Within r²SCAN+rVV10, Cs₃SbBr₆ in Fm3̄m, cubic is found to have a quadrupole coupling of ¹²¹Sb of 0.00 mm/s.